When the surface reaction CH3CHC(C)O* + O* ⟶ CH2CHC(C)O* + OH* on the Ru(10-15) slab is calculated with rev-vdW-DF2 (remark: this method missed its lab check), the Ea relative to separately adsorbed reactants is 1.64 eV.
We ran rev-vdW-DF2 on the surface reaction CCHCHCHCHC* + O* ⟶ CCHCHCHCC* + OH* on the Ir(111) slab (remark: this method missed its lab check) and found that its Ea relative to separately adsorbed reactants is 1.81 eV.
We ran optB88-vdW//rev-vdW-DF2 on hydrogen abstraction from N2H4* by iPr-amd* yielding NH2NH* and HiPr-amd* on the (111) surface of copper (HiPr-amd: N,N'-diisopropylacetamidine, iPr-amd: N,N'-diisopropylacetamidinate) (remark: the same calculation in rev-vdW-DF2 missed its lab check) and found that its Ea relative to separately adsorbed reactants is 0.58 eV.
When the surface step NH3* + Cl* → NH2* + HCl* on an Rh(111) slab carrying 6.0 preadsorbed Cl atoms per nm² (slab cell with a surface area of 1.01 nm²) is calculated with RPBE//rev-vdW-DF2, the Ea relative to separately adsorbed reactants is 2.13 eV and the reverse Ea relative to isolated adsorbed products is 0.72 eV.
We ran RPBE//rev-vdW-DF2 on the surface reaction CH3C* + O* ⟶ CH2C* + OH* on the Mo(110) slab and found that its Ea relative to separately adsorbed reactants is 1.73 eV.
We ran RPBE//rev-vdW-DF2 on the NH* + O* → OH* + N* step on the Al-terminated (110) facet of Al3Ta and found that its Ea relative to separately adsorbed reactants is 1.12 eV.
When the step in which adsorbed RuCl4 and adsorbed AlH2 react to give adsorbed AlH2Cl and adsorbed RuCl3 on Al-terminated RuAl(100) is calculated with rev-vdW-DF2 (remark: this method missed its lab check), the Ea relative to separately adsorbed reactants is 0.74 eV.
We ran rev-vdW-DF2 on the reaction CHCHO* + O* → CHCO* + OH* on W(110) (remark: this method missed its lab check) and found that its Ea relative to separately adsorbed reactants is 2.08 eV.